DFT results

| formula | system | theory | remark | result |
|---|---|---|---|---|
| H-covered Si(100)-p(2×1) with all dimers doubly occupied (one H per dimer Si) | surface Si atom (bonded to 3 Si, and to Zr of the adsorbate; level with the adsorbate-free surface's top heavy atom) beside the adsorbed product of the step Si-H* + ZrCl4 → Si-ZrCl3* + HCl, coverage 0.85 per nm² | HSE06 ΔSCF on r2SCAN+rVV10 geometries | its lab check passed, but had no case like this; the product may have lower forms | binding energy E_b of the silicon 2p3/2 level with respect to the vacuum level of the surface without adsorbates (calibrated to one measured line) 103.72 eV; ΔBE(Si 2p3/2) vs. the substrate peak -0.19 eV |
| bare CoSi2(111), ending in a Si-Co-Si trilayer | surface Si atom (bonded to 3 Co and 2 Si, and to N of the adsorbate; 0.1 Å above the adsorbate-free surface's top heavy atom; one of 3 alike) beside intact adsorbed Zr(NMe2)4, coverage 0.91 per nm² | r2SCAN ΔSCF on r2SCAN+rVV10 geometries | its lab check passed, but had no case like this | E_B(Si 2p3/2) (E_F = 0, calibrated to one experimental line) 99.36 eV; ΔBE(Si 2p3/2) vs. the substrate peak -0.03 eV; initial-state part of BE(Si 2p3/2) − BE(substrate Si 2p3/2) -0.07 eV; final-state component of the Si 2p3/2 CLS (referenced to the substrate line) 0.04 eV |
| α-cristobalite SiO2(101) surface with 4.9 single silanol groups per nm² | Si atom (in C2H6Si; bonded to 2 C, and to O of the surface) of the adsorbed product of the step O-SiMe2(NMe2)* + H → O-SiMe2* + HNMe2 (earlier: SiMe2(NMe2)2 binds at O-H and loses NMe2 as HNMe2), coverage 0.61 per nm² | PBEsol ΔSCF on r2SCAN+rVV10 geometries | its lab check passed, but had no case like this; the product may have lower forms | binding energy E_b of the silicon 2p3/2 level with respect to the vacuum level of the surface without adsorbates (calibrated to one measured line) 106.95 eV; ΔBE(Si 2p3/2) vs. the substrate peak -1.45 eV |
| bare Ru(0001) | Si atom (bonded to N and 3 C; one of 2 alike) of intact adsorbed SiMe3(NHSiMe3), coverage 0.99 per nm² | PBEsol ΔSCF on r2SCAN+rVV10 geometries | its lab check passed, but had no case like this; at best metastable, as a reacted form is lower | E_B(Si 2p3/2) (E_F = 0, calibrated to one experimental line) 100.41 eV |
| pristine β-Si3N4(0001) | surface Si atom (bonded to H and 3 N; 0.2 Å below the adsorbate-free surface's top heavy atom; one of 2 alike) beside reacted SiH4 (split into SiH3 (on N and Si) and H (on Si)), coverage 0.67 per nm² | PBEsol ΔSCF on r2SCAN+rVV10 geometries | its lab check passed, but had no case like this; the surface is metastable, as it has a lower form; other products may be lower | binding energy E_b of the silicon 2p3/2 level with respect to the vacuum level of the surface without adsorbates (calibrated to one measured line) 107.14 eV; ΔBE(Si 2p3/2) vs. the substrate peak 0.41 eV |
| clean (010) face of orthorhombic NiSi (Pnma, shortest axis b) | surface Si atom (bonded to 4 Ni, and to C of the adsorbate; 0.1 Å above the adsorbate-free surface's top heavy atom) beside intact adsorbed CF, coverage 0.89 per nm² | PBEsol ΔSCF on r2SCAN+rVV10 geometries | its lab check passed, but had no case like this; the thin slab distorts; the surface is metastable, as it has a lower form; a bond of the surface opens | E_B(Si 2p3/2) (E_F = 0, calibrated to one experimental line) 99.39 eV; ΔBE(Si 2p3/2) vs. the substrate peak -0.38 eV |
| bare C54-phase TiSi2(001) | Si atom (in H7NSi3; bonded to 2 H and N, and to Si and Ti of the surface) of reacted trisilylamine (split into H8NSi3 (on Si and Ti) and H (on Si and Ti)), coverage 0.64 per nm² | RPBE ΔSCF on r2SCAN+rVV10 geometries | its lab check passed, but had no case like this; the thin slab distorts; the surface is metastable, as it has a lower form; other products may be lower | E_B(Si 2p3/2) (E_F = 0, calibrated to one experimental line) 100.61 eV; ΔBE(Si 2p3/2) vs. the substrate peak 1.53 eV |